Task: estimate the r²SCAN+rVV10 result for the reaction Hf(NMe2)4 → C8H23HfN4* + H* (by C-H scission; Hf(NMe2)4 = tetrakis(dimethylamido)hafnium) at a full inhibitor layer of butanethiol (bound by BuSH → C4H9S* + ½ H2; 5.9 per nm²), less one molecule per cell, on bare Mo(110) (1.54 nm² cell) (remark: not checked against measurements; a product has no bond to the surface, and might desorb).
Answer: reaction energy before product desorption, relative to the separated reactants 0.23 eV

Task: estimate the rev-vdW-DF2 + harmonic transition-state theory result for inward hopping of O at the Si termination of NiSi₂(111) (2.0 O atoms/nm², from its most stable site on the surface to that up to 2.58 Å deep) (remark: not checked against measurements).
Answer: log₁₀ rate constant (s⁻¹) at 200 °C -5.3, log₁₀ rate constant (s⁻¹) at 300 °C -2.1 and log₁₀ rate constant (s⁻¹) at 400 °C 0.0

Task: estimate the HSE06 on r²SCAN+rVV10 geometries result for a free-standing (011) slab of polar orthorhombic (Pca21) Hf₀.₅Zr₀.₅O₂ with 8 cation layers (polar axis c, Hf and Zr in alternate planes, at -3% biaxial strain, with 1 × (OH⁻ added on the positive face and H⁺ added on the negative face) per 35 Å² cell) (remark: not checked against measurements; sensitive to the arrangement of H).
Answer: vacuum level difference between the polar faces (positive minus negative) 1.09 eV

Task: estimate the transition-state theory on rev-vdW-DF2//r²SCAN+rVV10 result for the reaction N-H* + RuCp2 → N-Ru(C5H5)* + CpH (RuCp2 = bis(cyclopentadienyl)ruthenium) at a full inhibitor layer of butanal (bound by butanal → C4H8O*; 0.9 per nm²) on amorphous Si3N4 with 4.3 NH2 and 4.3 NH per nm² (1.16 nm² cell, gas at 10 Pa) (remark: not checked against measurements; its edge-sharing tetrahedra may be unusually reactive; one patch of a glass that a learned potential made; the slab has a lower form; with estimated vibrations).
Answer: log10 of the net rate per site in s⁻¹ at 150 °C, ignoring competing reactions -19.9, log10 of the net rate per site in s⁻¹ at 250 °C, ignoring competing reactions -15.9 and log10 of the net rate per site in s⁻¹ at 350 °C, ignoring competing reactions -13.4

Task: estimate the scalar-relativistic r²SCAN result for the carbon–manganese neutral-atom pair in isolation (lowest electronic state found, spin-unrestricted).
Answer: net unpaired electron count at an internuclear distance of 1.4 Å 3

Q: What does r²SCAN+rVV10//rev-vdW-DF2 give for the reaction Cu(hfac)(cod)* + O* → Cu(CF3C(O)CC(CF3)O)(cod)* + OH* on Cu(111) (cod: 1,5-cyclooctadiene, hfac: hexafluoroacetylacetonate) (remark: this method puts whole depositions too far uphill)?
A: The reaction energy relative to isolated adsorbed species, without coadsorbate interactions is -0.53 eV.

Q: What does optB88-vdW//rev-vdW-DF2 give for the reaction Ru(C6H6)* → Ru* + C6H6* on Ru/Si-terminated CsCl-type RuSi(110) (remark: this method puts whole depositions too far uphill)?
A: The reaction energy relative to isolated adsorbed species, without coadsorbate interactions is 1.63 eV.

Task: estimate the r²SCAN result for Sb on Ru's site at the coherent twin boundary on (10-12) in Ru in P63/mmc (remark: not checked against measurements; the reference site may not be converged).
Answer: segregation energy E_seg at the fault-plane site with the smaller atomic volume, negative if segregation is favourable -0.285 eV and segregation energy at the lowest-energy site near the fault (negative = bound) -0.397 eV

Task: estimate the optB88-vdW//r²SCAN+rVV10 result for the reaction [C4H7O2]* + Mo(CO)6 → [C4H7O2]Mo(CO)5* + CO at a full inhibitor layer of butanoic acid (bound by nPrCOOH + OH* → C4H7O2* + H2O; 4.5 per nm²), less one molecule per cell, on a-Al₂O₃ with a surface OH coverage of 7.2 per nm² (1.11 nm² cell) (remark: not checked against measurements; one patch of a glass that a learned potential made; the reference layer relaxed to a lower form; the slab has a lower form).
Answer: reaction energy before product desorption, relative to the separated reactants 0.12 eV and net reaction energy with reactants and products at infinite separation 0.26 eV

Task: estimate the TASK on r²SCAN geometries result for InP (space group F-43m) doped with Se to 1.2×10²¹ cm⁻³ (6.25% substitution of P) (periodic array of neutral dopants, at the undoped r2SCAN+rVV10 lattice, no spin-orbit coupling) (remark: not checked against measurements).
Answer: root-mean-square matrix element for electron scattering by dopants, multiplied by the cell volume, at wavevector transfer 1.07 Å⁻¹ and 0.81 eV from the band edge 45 eV Å³

Task: estimate the ωB97X-D3(BJ) result for gaseous Hf(CH2tBu)Cl3⁺ (doublet, rearranged, cation of: trichloro(neopentyl)hafnium).
Answer: smallest Hf–C separation 2.471 Å and smallest Hf–Cl separation 2.284 Å

Task: estimate the r²SCAN + transition-state theory result for interstitial H in amorphous In-Ga-Zn oxide (In:Ga:Zn = 4:2:3) (168-atom sample no. 3) (remark: a learned potential made the glass; not checked against measurements).
Answer: H/D isotope effect on diffusivity (D_H/D_D) at 100 °C 3.4, H/D isotope effect on diffusivity (D_H/D_D) at 200 °C 2.5, H/D isotope effect on diffusivity (D_H/D_D) at 300 °C 2.1 and H/D isotope effect on diffusivity (D_H/D_D) at 400 °C 1.8

Q: What does RPA@PBEsol//r²SCAN+rVV10 give for HfCl₄(ads) on surface-fluorinated monoclinic-phase ZrO₂(1̄11) with 18.0 F per 100 Å² (coverage 0.75 per nm², intact) (remark: not checked against measurements; the surface is metastable, as it has a lower form; a bond of the surface opens)?
A: The ΔE_ads (negative means binding) is -0.76 eV.

Q: What does r²SCAN+rVV10 give for hydroxylated monoclinic HfO2(001), with 7.6 bridging OH per nm², after adsorbing 0.9 HCl per nm² (1.05 nm² cell)?
A: The Q_Bader (mean) of added H bound to 1 O is 0.61 e and the d(H-O), mean for added H bonded to 1 O is 0.971 Å.

Q: What does LAK on r²SCAN geometries give for an O atom (bonded to 3 In and 1 Zn; 3.18 Å from the defect) at an O vacancy (charge +2; the missing O was bonded to 1 In, 1 Ga and 2 Zn; nearest metals In at 2.2 Å, Zn at 2.6 Å, Zn at 2.8 Å, Ga at 2.9 Å and Zn at 3.0 Å) in amorphous In-Ga-Zn-O (In:Ga:Zn = 5:1:6) (remark: such values missed their lab check; a learned potential made the glass; the structure isn't a minimum in HSE06)?
A: The ¹⁷O NMR quadrupolar coupling parameter C_Q is -2.50 MHz.

Q: What does transition-state theory on optB88-vdW//r²SCAN+rVV10 give for the reaction HfCp(NMe2)3 → C11H22HfN3* + H* (by C-H scission; HfCp(NMe2)3 = (cyclopentadienyl)tris(dimethylamido)hafnium) on pristine W(110) (1.13 nm² cell, gas at 10 Pa) (remark: r2SCAN+rVV10 missed its lab check on sticking probabilities; crowded by its periodic images)?
A: The log10 k_r (reverse reaction, k_r in s⁻¹) at 250 °C is 2.9 and the base-10 logarithm of the reactive sticking coefficient, 250 °C is 0.0.

Q: What does transition-state theory on HSE06-D3(BJ)//r²SCAN+rVV10 give for the reaction SiH2Cl2(g) + H* → SiHCl2* + H2(g) (exchange with a surface group; the two bonds swap partners) at a surface Ge atom on H-covered Ge(110) (1.36 nm² cell) (remark: not checked against measurements)?
A: The common logarithm of the barrier-crossing frequency per free site, in s⁻¹, from the gas at 1 Torr and 300 °C is -14.2, the common logarithm of the barrier-crossing frequency per free site, in s⁻¹, from the gas at 1 Torr and 400 °C is -11.8, the common logarithm of the barrier-crossing frequency per free site, in s⁻¹, from the gas at 1 Torr and 500 °C is -10.0, the log10 k_ads→TS (k in s⁻¹) at 300 °C is -6.0, the log10 k_ads→TS (k in s⁻¹) at 400 °C is -3.3 and the log10 k_ads→TS (k in s⁻¹) at 500 °C is -1.3.

Task: estimate the transition-state theory with Eckart tunneling on CCSD(T)//ωB97X-D3(BJ) result for the gas-phase silylation SiH3I + SiH4 → Si2H6 + HI (remark: not checked against measurements; its basis overbinds saddles with such heavy atoms, so the barrier is probably too low).
Answer: log10 of the high-pressure-limit rate constant (cm³ molecule⁻¹ s⁻¹) at 100 °C -43.6, log10 of the high-pressure-limit rate constant (cm³ molecule⁻¹ s⁻¹) at 200 °C -36.9, log10 of the high-pressure-limit rate constant (cm³ molecule⁻¹ s⁻¹) at 300 °C -32.5 and log10 of the high-pressure-limit rate constant (cm³ molecule⁻¹ s⁻¹) at 400 °C -29.3

Q: What does rev-vdW-DF2 give for the reaction Mo(NH3)I* → MoI* + NH3* on Mo/N-terminated β-Mo2N(001) (remark: this method puts whole depositions too far uphill; the program warned about an electronic state)?
A: The reaction energy relative to isolated adsorbed species, without coadsorbate interactions is 0.04 eV.

Q: What does LAK ΔSCF on r²SCAN geometries give for an O atom (neighbours Zn at 2.02 Å (which has 4 O), Zn at 2.02 Å (4 O), In at 2.08 Å (5 O), In at 2.10 Å (5 O); 2.67 Å from the defect) at an O vacancy (charge +2; the missing O was bonded to 4 In; nearest metals In at 2.0 Å, In at 2.3 Å, In at 2.4 Å, In at 2.4 Å and Ga at 3.3 Å) in amorphous In-Ga-Zn-O (In:Ga:Zn = 3:1:2) (remark: not checked against measurements; a learned potential made the glass; includes a lasting rearrangement of the glass; without the cell's charged background, about 0.2 eV higher per unit of positive charge)?
A: The O 1s core-level binding energy shift relative to the O average in the defect-free film is 0.82 eV.

Task: estimate the a collision-limit estimate on ωB97M(2)//PBE0-D3(BJ) with Lindemann falloff result for the gas-phase reaction CH3CH2CCH → CH3CHCCH + H (remark: not checked against measurements).
Answer: log10 of the upper limit to the rate constant in s⁻¹ at 300 °C in 100 Pa of N₂ -16.8

Q: What does ωB97M-V/C-PCM//B3LYP-D4 give for the aqueous cleavage of the Si-Si bond of SiH3-SiH3 (a cluster model of silicon) by water (helped by F⁻) (3 further explicit waters, etchant at 1 mol/L, direct path with no adduct) (remark: this method missed its lab check)?
A: The ΔG(separated reactants → reactant complex) at 25 °C is 33.2 kJ/mol, the G(intermediate) − G(separated reactants) at 25 °C (bond broken, new group on the center) is 78.8 kJ/mol, the ΔG(TS2, 3 H transfers) vs. separated reactants at 25 °C is 85.3 kJ/mol and the G_rel of the product complex (25 °C, reference: infinitely separated reactants) is -54.7 kJ/mol.

Task: estimate the r²SCAN ΔSCF result for an O atom (neighbours Ga at 1.81 Å (which has 4 O), In at 2.01 Å (5 O), Zn at 2.07 Å (4 O)) in amorphous In-Ga-Zn-O (In:Ga:Zn = 2:2:1) (defect-free, quenched sample 4) (remark: not checked against measurements; a learned potential made the glass).
Answer: O 1s core-level binding energy shift relative to the O average in the defect-free film -0.12 eV

Task: estimate the RPBE//rev-vdW-DF2 result for the reaction Si3H8* → SiH3SiH2* + SiH3* on Mo/Si-terminated tetragonal MoSi2(110) (remark: an adsorbate has partly split; it probably has a faster way to split).
Answer: activation energy (E_a) relative to the adsorbed reactant state 0.15 eV

Task: estimate the r²SCAN result for Cl on an Al site at the Σ5 (310)[001] symmetric tilt grain boundary of θ-phase CuAl₂ (one solute atom per 0.91 nm²) (remark: not checked against measurements).
Answer: Rice-Wang change in work of separation per solute atom, solute left in its as-cleaved position (negative if embrittling) -1.86 eV, ΔW_sep per unit area, no solute redistribution after cleavage -0.33 J/m2 and FS segregation energy of the solute from a substitutional site in bulk CuAl₂, solute remaining at the site exposed by cleavage (negative = bound) -3.16 eV

Task: estimate the rev-vdW-DF2//r²SCAN+rVV10 result for the reaction O-[C5H15N2Si]* + MoCl5 → O-MoCl4* + [C5H15N2Si]Cl at a full inhibitor layer of tris(dimethylamino)(methyl)silane (bound by SiMe(NMe2)3 + H* → SiC5H15N2* + C2H7N; 1.4 per nm²), less one molecule per cell, on a-SiO₂ with a surface OH coverage of 4.1 per nm² (1.45 nm² cell) (remark: not checked against measurements; one patch of a glass that a learned potential made; the slab has a lower form).
Answer: TS energy relative to separated reactants 1.82 eV, activation barrier from the adsorbed state 2.94 eV, reaction energy before product desorption, relative to the separated reactants -0.13 eV and net reaction energy with reactants and products at infinite separation 0.44 eV

Task: estimate the LAK + Landauer transport result for Ru on the Si sublattice at the (011) twin in C54 TiSi₂ (3.53 solute atoms per nm², with a the shortest axis and c the longest) (remark: the same calculation in r2SCAN missed its lab check on pure metals' clean boundaries; may not be converged).
Answer: segregation-induced change in GB specific resistance 1.16 fΩ m², ASR (area-specific resistance) 1.98 fΩ m², mean electron reflectance 54.9 % and Landauer conductance per unit area 0.2777 ×10¹⁵ S/m²

Task: estimate the r²SCAN+rVV10 result for P42/nmc-phase Hf₀.₅Zr₀.₅O₂ whose cation sites are 6.25% Gd and whose O sites are 1.56% vacant, the vacancies compensating the dopant (clamped to the polar phase's (111) plane at -2% biaxial strain, in its own lowest orientation, one quasi-random Hf15Zr15Gd2O63 cell) (remark: this method missed its lab check; the tetragonal cell is distorted, and is tetragonal only on average).
Answer: energy referenced to the polar Pca21 film -5.1 meV per formula unit

Task: estimate the r²SCAN result for Ta segregant at the N-terminated Mo(110)/TiN(111) coincidence interface (one solute atom per 0.98 nm², matched at 14:13 surface cells, rotated by 0.8°, TiN strained by 0.2% and -2.7%) (remark: this method missed its lab check; an idealized interface, with no sites tried inside the TiN; the fracture surfaces are metastable).
Answer: effect of solute on work of separation, per solute atom, Rice-Wang (positive = cohesion-enhancing, negative = embrittling), TiN-side fracture surface carrying the solute -1.30 eV and change in interfacial work of separation ΔW_sep per area, solute on the TiN side after fracture -0.21 J/m2

Q: What does optB88-vdW//rev-vdW-DF2 give for the dissociation of adsorbed CH₃CH₂CH₂ into adsorbed CH₃CHCH₂ and H on Rh(111) (remark: not checked against measurements)?
A: The reaction energy relative to isolated adsorbed species, without coadsorbate interactions is -0.44 eV.

Task: estimate the RPBE on rescaled r²SCAN geometries result for Au in Fm3̄m, cubic (remark: not checked against measurements).
Answer: bulk Sharvin conductance per unit area in the [110] direction at 300 K 0.873 ×10¹⁵ S/m²

Q: What does transition-state theory on r²SCAN+rVV10 give for one H2 molecule in low-k organosilicate glass (SiCOH) with a 1:3 CH3:Si ratio (Si₃₀C₁₀O₅₅H₃₀ supercell) (at one cell's bottleneck, in a ring of 13 Si and 13 O atoms, centred 1.55 Å from the nearest atom of the undisturbed glass, closest contact H to H 2.10 Å) (remark: not checked against measurements; the glass is a bond-switching model; uncertain by an order of magnitude or more; a real film may be far more permeable)?
A: The cell-specific log10 permeability (mol/(m s Pa), dilute gas, T = 25 °C) is -17.6, the cell-specific log10 permeability (mol/(m s Pa), dilute gas, T = 200 °C) is -15.8 and the cell-specific log10 permeability (mol/(m s Pa), dilute gas, T = 400 °C) is -14.8.